DFT results

LAK with a full core hole on r2SCAN geometries run on amorphous InGaZnO4 (cooled at 3 K/ps), O atom (of a hydroxyl; neighbours In at 2.19 Å (which has 6 O), In at 2.20 Å (5 O), In at 2.29 Å (5 O); H at 0.997 Å; 1.0 Å from the defect) at interstitial H (charge +1; as a hydroxyl; nearest metals In at 2.5 Å, In at 2.7 Å, In at 2.7 Å, Zn at 2.7 Å and Ga at 2.7 Å), 1 eV broadening, energy scale calibrated to ZnO's measured peak (remark: not checked against measurements; a learned potential made the glass) finished: X-ray absorption cross-section σ at O K-edge peak 1 of 2 = 1.02 Mb, peak absorption cross section at the oxygen K edge (2nd peak out of 2) = 1.68 Mb
r2SCAN with a full core hole run on amorphous Ga2O3, O atom (neighbours Ga at 1.82 Å (which has 4 O), Ga at 1.98 Å (5 O), Ga at 2.00 Å (5 O)), defect-free, quenched sample 4, 1 eV broadening, energy scale calibrated to ZnO's measured peak (remark: not checked against measurements; a learned potential made the glass) finished: X-ray absorption cross-section σ at O K-edge peak 1 of 4 = 1.03 Mb, peak absorption cross section at the oxygen K edge (2nd peak out of 4) = 0.80 Mb, O K-edge XANES intensity at the top of peak 3 of 4 (as a cross section) = 1.04 Mb, O K-edge XAS peak cross-section (peak 4 of 4) = 0.41 Mb
LAK with a full core hole on r2SCAN geometries run on amorphous In-Ga-Zn oxide (In:Ga:Zn = 1:2:1), O atom (neighbours Zn at 1.96 Å (which has 4 O), In at 2.10 Å (5 O), Ga at 2.14 Å (5 O), In at 2.16 Å (6 O)), defect-free, quenched sample 2, 1 eV broadening, energy scale calibrated to ZnO's measured peak (remark: not checked against measurements; a learned potential made the glass) finished: X-ray absorption cross-section σ at O K-edge peak 1 of 2 = 0.99 Mb, peak absorption cross section at the oxygen K edge (2nd peak out of 2) = 0.82 Mb
r2SCAN with half a core hole run on amorphous oxide with a metal composition of In:Ga:Zn = 4:1:1, O atom (neighbours Ga at 1.87 Å (which has 5 O), In at 2.10 Å (6 O), In at 2.10 Å (5 O); 2.39 Å from the defect) at an O vacancy (charge +2; the missing O was bonded to 3 In and 1 Zn; nearest metals In at 2.4 Å, In at 2.4 Å, In at 2.5 Å, Zn at 2.5 Å and Zn at 3.2 Å), 1 eV broadening, energy scale calibrated to ZnO's measured peak (remark: not checked against measurements; a learned potential made the glass) finished: X-ray absorption cross-section σ at O K-edge peak 1 of 4 = 1.21 Mb, peak absorption cross section at the oxygen K edge (2nd peak out of 4) = 0.98 Mb, O K-edge XANES intensity at the top of peak 3 of 4 (as a cross section) = 0.78 Mb, O K-edge XAS peak cross-section (peak 4 of 4) = 0.51 Mb
r2SCAN with half a core hole run on amorphous oxide of In and Ga in the atomic ratio 3:1, O atom (neighbours In at 2.12 Å (which has 5 O), In at 2.17 Å (6 O), In at 2.17 Å (5 O)), defect-free, quenched sample 3, 1 eV broadening, energy scale calibrated to ZnO's measured peak (remark: not checked against measurements; a learned potential made the glass) finished: X-ray absorption cross-section σ at O K-edge peak 1 of 4 = 1.34 Mb, peak absorption cross section at the oxygen K edge (2nd peak out of 4) = 0.85 Mb, O K-edge XANES intensity at the top of peak 3 of 4 (as a cross section) = 0.75 Mb, O K-edge XAS peak cross-section (peak 4 of 4) = 0.42 Mb
r2SCAN with half a core hole run on amorphous oxide of In and Ga in the atomic ratio 1:1, O atom (neighbours Ga at 1.90 Å (which has 4 O), Ga at 1.96 Å (4 O), In at 2.27 Å (5 O), In at 2.32 Å (5 O); 2.5 Å from the defect) at an O vacancy (charge +2; the missing O was bonded to 1 In and 2 Ga; nearest metals In at 2.1 Å, Ga at 2.2 Å, Ga at 2.3 Å, Ga at 2.7 Å and Ga at 3.2 Å), 1 eV broadening, energy scale calibrated to ZnO's measured peak (remark: not checked against measurements; a learned potential made the glass; includes a lasting rearrangement of the glass) finished: X-ray absorption cross-section σ at O K-edge peak 1 of 3 = 1.09 Mb, peak absorption cross section at the oxygen K edge (2nd peak out of 3) = 1.10 Mb, O K-edge XANES intensity at the top of peak 3 of 3 (as a cross section) = 1.07 Mb
r2SCAN with half a core hole run on amorphous oxide with a metal composition of In:Ga:Zn = 4:2:3, O atom (neighbours Zn at 2.05 Å (which has 4 O), In at 2.14 Å (5 O), In at 2.17 Å (6 O), In at 2.27 Å (5 O); 2.54 Å from the defect) at an O vacancy (charge 0; the missing O was bonded to 3 In and 1 Zn; nearest metals In at 1.7 Å, In at 2.1 Å, Zn at 2.4 Å, In at 2.7 Å and Zn at 3.1 Å), 1 eV broadening, energy scale calibrated to ZnO's measured peak (remark: not checked against measurements; a learned potential made the glass; it may ionize in a larger cell) finished: X-ray absorption cross-section σ at O K-edge peak 1 of 3 = 1.10 Mb, peak absorption cross section at the oxygen K edge (2nd peak out of 3) = 0.74 Mb, O K-edge XANES intensity at the top of peak 3 of 3 (as a cross section) = 0.74 Mb
LAK with a full core hole on r2SCAN geometries run on amorphous oxide with a metal composition of In:Ga:Zn = 1:3:2, O atom (neighbours Ga at 1.85 Å (which has 4 O), Ga at 1.87 Å (4 O), Zn at 2.14 Å (3 O), Zn at 2.31 Å (4 O); 2.53 Å from the defect) at an O vacancy (charge 0; the missing O was bonded to 1 Ga and 3 Zn; nearest metals Zn at 1.4 Å, Ga at 1.6 Å, Zn at 2.0 Å, Zn at 2.0 Å and Ga at 3.1 Å), 1 eV broadening, energy scale calibrated to ZnO's measured peak (remark: not checked against measurements; a learned potential made the glass) finished: X-ray absorption cross-section σ at O K-edge peak 1 of 2 = 1.35 Mb, peak absorption cross section at the oxygen K edge (2nd peak out of 2) = 0.43 Mb
r2SCAN with a full core hole run on amorphous oxide with a metal composition of In:Ga:Zn = 1:3:6, O atom (neighbours Zn at 1.90 Å (which has 3 O), Zn at 1.96 Å (4 O), Zn at 1.97 Å (4 O), Zn at 2.00 Å (4 O); 2.68 Å from the defect) at an O vacancy (charge +2; the missing O was bonded to 1 In and 2 Zn; nearest metals In at 2.1 Å, Zn at 2.3 Å, Zn at 3.0 Å, Ga at 3.3 Å and Zn at 3.4 Å), 1 eV broadening, energy scale calibrated to ZnO's measured peak (remark: not checked against measurements; a learned potential made the glass) finished: X-ray absorption cross-section σ at O K-edge peak 1 of 3 = 1.21 Mb, peak absorption cross section at the oxygen K edge (2nd peak out of 3) = 1.00 Mb, O K-edge XANES intensity at the top of peak 3 of 3 (as a cross section) = 0.46 Mb
r2SCAN with half a core hole run on amorphous oxide with a metal composition of In:Ga:Zn = 5:1:3, O atom (of a hydroxyl; neighbours Zn at 2.01 Å (which has 4 O), In at 2.17 Å (5 O), In at 2.30 Å (6 O); H at 1.002 Å; 1.0 Å from the defect) at interstitial H (charge +1; as a hydroxyl; nearest metals Zn at 2.2 Å, Ga at 2.5 Å, In at 2.7 Å, In at 2.7 Å and In at 2.7 Å), 1 eV broadening, energy scale calibrated to ZnO's measured peak (remark: not checked against measurements; a learned potential made the glass; the structure isn't a minimum in HSE06) finished: X-ray absorption cross-section σ at O K-edge peak 1 of 2 = 0.83 Mb, peak absorption cross section at the oxygen K edge (2nd peak out of 2) = 1.40 Mb